| crystal | symmetry | system | functional | remark | result |
|---|---|---|---|---|---|
| Cs2SrCdCl6 | Fm-3m | neutral Sr interstitial, 30-atom cell | DFT-PBEsol | - | net spin magnetic moment per cell 0.002 μB; maximum atom-resolved spin moment 0.247 μB |
| chalcopyrite magnesium germanium arsenide | - | Co_Mg center, substitution level 1/8 | DFT-r2SCAN | - | net spin magnetic moment per cell 3 μB; maximum atom-resolved spin moment 2.278 μB |
| Pt3Cu(10-10) surface | R-3m | 4.7 Å thick film | PET-MAD-S 1.6 (machine-learned potential) | - | surface energy γ 2.0 J m-2 |
| TaMoSi(10-10) surface | P-62m | 17.9 Å thick film | DFT-r2SCAN | - | average nearest-neighbor distance 2.549 Å; height difference between the highest and lowest nuclei in the film 16.29 Å; smallest interatomic separation 2.423 Å |
| Pd2NiF8(100) surface | C2/m | 8.9 Å thick film | DFT-r2SCAN | not the ground state | mean density of states in a window of roughly ±0.2 eV centred on E_F 0.276 states/eV per atom; maximum atom-resolved spin moment 1.114 μB |
| HfRuPdGa | I-4m2 | V_Ga^× center, 32-atom host supercell, chemical potentials taken from the elemental phases | DFT-r2SCAN | - | E_form 2.8 eV |
| iron trigallide | P4_2/mnm | - | PBEsol+DMFT | - | max. long-lived d moment (PM state) 0.000 μB; largest instantaneous d-shell moment m_inst 1.670 μB |
| Sn2GeSi3N8 | C2/m | In substituting for Si (6-fold site), 1 in 6 | r2SCAN+D3(BJ) | - | substitutional energy 3.7 eV |
| ordered LiBr0.5I0.5(010) surface | Cm | 4.3 Å thick film | DFT-PBEsol | - | ionization potential 6.8 eV |
| palladium(II) selenide | P4_2/m | Ca_Pd center (site 2 of 3), substitution level 1/16 | DFT-PBEsol | - | substitutional energy -2.4 eV |
| CaYO2Cl(010) surface | C2/m | 3.9 Å thick film | DFT (LDA) | - | calculated band gap 3.5 eV |
| KNaTeBr6(11-20) surface | P312 | 11.0 Å thick film | DFT-r2SCAN | - | ionization potential 6.3 eV |
| SrGeV2O8 | C2/m | (100) surface, 8.4 Å film | SCAN+rVV10 | doubtful: it includes the strain energy of another functional's geometry | surface energy γ 2.0 J m-2 |
| Ba2SrFe2SnO9 | P-3m1 | - | DFT-PBEsol | - | longitudinal sound speed in the polycrystalline material 6.426 km s⁻¹; shear sound speed (polycrystalline) 3.687 km s⁻¹; θ_D^el 527.8 K |
| CaPd2InGa | - | film with its surfaces parallel to the (100) planes, roughly 9 angstroms thick, using the ordered phase's crystallographic axes, outermost gallium atoms replaced by silicon | N12 | - | WF 3.5 eV |
| PtPdTe4 | C2/m | (110) surface, 11.9 Å film | MACE-MPA-0 (machine-learned potential) | - | surface energy γ 0.6 J m-2 |
| eulytite (bismuth orthosilicate) | - | Ir_Si center, substitution level 1/6 | DFT-r2SCAN | - | net spin magnetic moment per cell 3 μB; maximum atom-resolved spin moment 1.761 μB |
| La3FeC3(001) surface | Cmcm | 13.6 Å thick film | DFT-HSE06 | doubtful | WF 3.0 eV |
| W2RhCo | I4/mmm | - | DFT (LDA) | - | mean density of states in a window of roughly ±0.4 eV centred on E_F 0.634 states/eV per atom |
| MgCd3Se3Te | P3m1 | - | DFT-PBEsol | - | stiffness matrix element C13 33.44 GPa; stiffness matrix element C33 72.27 GPa; stiffness matrix element C44 11.89 GPa; Poisson's ratio from the Hill-averaged bulk and shear moduli 0.364; longitudinal sound speed in the polycrystalline material 3.561 km s⁻¹; shear sound speed (polycrystalline) 1.648 km s⁻¹ |
| Ba2MgZn3Ga4 | P-4m2 | neutral Ga vacancy (site 1 of 3), 30-atom cell, from the pure elements | PET-MAD-S 1.6 (machine-learned potential) | - | E_form 0.9 eV |
| Ba4Sn2Bi5 | P2/m | - | DFT (LDA) | - | volume 36 Å3/atom |
| KCuFCl2(100) surface | I4/mcm | 10.5 Å thick film | DFT-HSE06 | - | mean density of states in a window of roughly ±0.2 eV centred on E_F 0.163 states/eV per atom |
| Co4PtNi | Pmm2 | - | PBEsol+DMFT | - | max. long-lived d moment (PM state) 0.958 μB; largest instantaneous d-shell moment m_inst 1.672 μB; quasi-particle mass in units of the bare band mass 2.328 |